DFT results

compound; symmetry; method; remark; result
SiGeC2O8; P1, triclinic; DFT (PBE); doubtful; "mean distance from Si to its 4 nearest neighbours 1.657 Å; mean distance from Ge to its 4 nearest neighbours 1.791 Å"
ordered Sn0.5Si0.5O2; P2, monoclinic; DFT (PBE); -; mean distance from Si to its 4 nearest neighbours 1.640 Å
Sn6Ge3Pb2Si; C2, monoclinic; DFT (PBE); -; "mean distance from Si to its 4 nearest neighbours 2.655 Å; mean distance from Pb to its 4 nearest neighbours 2.908 Å"
SiC2O6; C222, orthorhombic; DFT (PBEsol); doubtful; mean distance from Si to its 4 nearest neighbours 1.599 Å
TiSi2O6; C2, monoclinic; DFT (r2SCAN); -; mean distance from Si to its 4 nearest neighbours 1.620 Å
Li2SiGeO5; Cc, monoclinic; DFT (LDA); -; "mean distance from Si to its 4 nearest neighbours 1.631 Å; mean distance from Ge to its 4 nearest neighbours 1.744 Å"
SnSi2O6; C2, monoclinic; DFT (LDA); -; "mean distance from Si to its 4 nearest neighbours 1.625 Å; mean distance from Sn to its 4 nearest neighbours 1.927 Å"
Sn3Ge4SiC2; Cm, monoclinic; DFT (PBE); -; "mean distance from Si to its 4 nearest neighbours 2.516 Å; mean distance from C to its 4 nearest neighbours 2.211 Å"